Computed values

At the r2SCAN+rVV10 level, TaCoAl5 [P4/mmm] shows a density of states within about 0.4 eV of the Fermi energy of 0.434 states/eV per atom.
At the DFT-PBEsol level, a neutral hafnium antisite on the titanium site in HfWTi2O8 [Cmmm] (24-atom simulation cell) shows a density of states within about 0.4 eV of the Fermi energy of 0.486 states/eV per atom.
At the r2SCAN+SOC level, zinc-site magnesium in LaAu2Zn2 [I4/mmm] (1 of 10 replaced) shows a density of states within about 0.4 eV of the Fermi energy of 0.531 states/eV per atom.
According to rVV10, a neutral S-on-Pt antisite (site 1 of 5) in Pt5S5Se4Te [P3m1] (45-atom cell) has a density of states within about 0.4 eV of the Fermi energy of 0.282 states/eV per atom.
At the hybrid DFT (HSE06) level, Ca2PdIn [P4/mmm] shows a density of states within about 0.4 eV of the Fermi energy of 0.429 states/eV per atom.
At the DFT-PBEsol level, antimony-site arsenic (site 2 of 3) in La2MnPd3Sb4 [C222] (1 of 12 replaced) (remark: not the ground state) shows a density of states within about 0.4 eV of the Fermi energy of 0.546 states/eV per atom, a DOS spin polarization near EF of -28.25 %, a net magnetic moment of the simulation cell (spin only) of 11.32 μB and a maximum local spin moment of 3.559 μB.
At the DFT (r2SCAN) level, Sc2CoAs [Amm2] shows a density of states within about 0.4 eV of the Fermi energy of 0.686 states/eV per atom.
According to DFT (r2SCAN), Cu substituting for Pd in Co3PdNi4 [Pmm2] (1 in 4) has a density of states within about 0.4 eV of the Fermi energy of 0.973 states/eV per atom, a DOS spin polarization near EF of -72.20 %, a net magnetic moment of the simulation cell (spin only) of 35.1 μB and a maximum local spin moment of 2.038 μB.
At the r2SCAN+rVV10 level, a neutral carbon vacancy (next to 2 Ta and 4 Ti) in TaTi4C5 [I4/m] (30-atom simulation cell) shows a density of states within about 0.4 eV of the Fermi energy of 0.209 states/eV per atom.
According to DFT-PBEsol, ruthenium-site bismuth in KScRu2O6 [Imm2] (1 of 6 replaced) (remark: doubtful) has a density of states within about 0.4 eV of the Fermi energy of 0.542 states/eV per atom, a DOS spin polarization near EF of 1.64 %, a net magnetic moment of the simulation cell (spin only) of 4.054 μB and a maximum local spin moment of 0.992 μB.
At the optPBE-vdW level, B2 TiRu shows a density of states within about 0.4 eV of the Fermi energy of 0.325 states/eV per atom.
According to PBEsol+SOC, CrFe2Ni5 [I4/mmm] (remark: doubtful) has a density of states within about 0.4 eV of the Fermi energy of 1.007 states/eV per atom, a maximum local spin moment of 2.544 μB and a max. abs. orbital moment on a single atom of 0.058 μB.
According to mBEEF, MgAg5Zn [P4/mmm] has a density of states within about 0.4 eV of the Fermi energy of 0.298 states/eV per atom.
According to DFT (r2SCAN), gold-site silver (next to 9 Au and 1 In) in Au5In [P4/mmm] (1 of 20 replaced) has a density of states within about 0.4 eV of the Fermi energy of 0.316 states/eV per atom.
According to r2SCAN+D3(BJ), a neutral native yttrium interstitial in Y4CNSe2 [P2/m] (32-atom simulation cell) has a density of states within about 0.4 eV of the Fermi energy of 0.282 states/eV per atom.
At the DFT (r2SCAN) level, Fe3ZnAl4 [P4/mmm] shows a density of states within about 0.4 eV of the Fermi energy of 0.651 states/eV per atom, a DOS spin polarization near EF of -49.30 % and a maximum local spin moment of 2.091 μB.
At the OFR2 level, WPt3Ag2 [P4/mmm] shows a density of states within about 0.4 eV of the Fermi energy of 0.612 states/eV per atom.
At the HISS level, niobium-site titanium (next to 8 Nb) in Nb3Rh [P4/mmm] (1 of 24 replaced) shows a density of states within about 0.4 eV of the Fermi energy of 0.623 states/eV per atom.
At the hybrid DFT (HSE06) level, a neutral indium vacancy in IrIn2O6 [Pnnm] (36-atom simulation cell) (remark: doubtful: the run may have ended in a false, metastable or unconverged electronic or spin state) shows a density of states within about 0.4 eV of the Fermi energy of 0.133 states/eV per atom.
According to DFT (r2SCAN), platinum-site nickel (site 3 of 3) in Pt5P2 [C2/c] (10% Ni substitution) has a density of states within about 0.4 eV of the Fermi energy of 0.430 states/eV per atom.
At the r2SCAN+SOC level, barium-site scandium in trigonal barium disilicide (11.1% Sc substitution) shows a density of states within about 0.4 eV of the Fermi energy of 0.272 states/eV per atom.
At the HSE12s level, 2H-niobium disulfide [P63/mmc] shows a density of states within about 0.4 eV of the Fermi energy of 0.625 states/eV per atom.
According to hybrid DFT (HSE06), Co5Cu2Al7 [P4/mmm] has a density of states within about 0.4 eV of the Fermi energy of 0.241 states/eV per atom.
According to DFT (r2SCAN), a neutral lead vacancy in CaRuPb2O6 [P21/c] (40-atom simulation cell) has a density of states within about 0.4 eV of the Fermi energy of 0.224 states/eV per atom, a DOS spin polarization near EF of 59.06 %, a net magnetic moment of the simulation cell (spin only) of 6.014 μB and a maximum local spin moment of 1.457 μB.
At the hybrid DFT (HSE06) level, Ca2InGaPN [Imm2] shows a density of states within about 0.4 eV of the Fermi energy of 0.143 states/eV per atom.
According to DFT-PBEsol, silicon-site tin in MgLaPdSi2 [I-4m2] (1 of 10 replaced) has a density of states within about 0.4 eV of the Fermi energy of 0.265 states/eV per atom.
At the hybrid DFT (HSE06) level, zinc-site nickel in CrPd6Zn [Pmmm] (1 of 4 replaced) shows a density of states within about 0.4 eV of the Fermi energy of 0.559 states/eV per atom, a DOS spin polarization near EF of -32.33 %, a net magnetic moment of the simulation cell (spin only) of 4.657 μB and a maximum local spin moment of 3.605 μB.
According to DFT (r2SCAN), a neutral gallium antisite on the yttrium site in Y2Cu4GaAl3 [P-4m2] (30-atom simulation cell) has a density of states within about 0.4 eV of the Fermi energy of 0.406 states/eV per atom.
According to DFT (r2SCAN), NbIrNi4 [F-43m] has a density of states within about 0.4 eV of the Fermi energy of 1.034 states/eV per atom.
According to DFT (r2SCAN), a neutral zirconium vacancy in a sheet of ZrVTe4 (36-atom simulation cell) has a density of states within about 0.4 eV of the Fermi energy of 0.464 states/eV per atom, a DOS spin polarization near EF of 52.09 %, a net magnetic moment of the simulation cell (spin only) of 8.387 μB and a maximum local spin moment of 1.807 μB.
At the DFT (r2SCAN) level, N substituting for C in Zr3V3C [Fd-3m] (1 in 4) shows a density of states within about 0.4 eV of the Fermi energy of 1.202 states/eV per atom.
At the DFT (r2SCAN) level, a neutral native tin interstitial in Cu6SnO8 [Fm-3m] (30-atom simulation cell) shows a density of states within about 0.4 eV of the Fermi energy of 0.473 states/eV per atom.